TASK predicts that a regular Si atom (as a self-trapping site) near the interface of SiO2 on Si3N4 (5.4 Å into the amorphous Si3N4 from interface 1, at a site bonded to 4 N) (remark: one site in one model; the glass itself may hold the carrier; the carrier is trapped on other atoms nearby; not converged with the cell's size; the same calculation in HSE06 missed its lab check) has a (-1/-2) charge transition level above the VBM of amorphous Si$_{3}$N$_{4}$ of 3.71 eV.